Calculated properties

monoclinic SrPt₂InSn in P2₁/m, No. 11 by r²SCAN → resistivity–mean free path product along the worst axis 26.6 ×10⁻¹⁶ Ω m²
Ba3Tb2O5Cl2 in I4/mmm by r²SCAN → number of 3p electrons per chlorine atom in filled states 5.7, Cl 3p-band center vs. VBM (occupied states) -2.76 eV
tetragonal Y₃InO in P4/nmm, No. 129 by r²SCAN → width of the hyperbolic region 0.00 eV, average imaginary part of the interband relative permittivity (800–2500 nm) 28
monoclinic Y₂Au₆In in C2/m, No. 12 by r²SCAN → number of 4d electrons per yttrium atom in filled states 2.2, centroid of the occupied Y 4d PDOS (E_F = 0) -3.00 eV, number of 5d electrons per gold atom in filled states 9.6, centroid of the occupied Au 5d PDOS (E_F = 0) -4.64 eV, number of 5s electrons per indium atom in filled states 1.3, centroid of the occupied In 5s PDOS (E_F = 0) -5.72 eV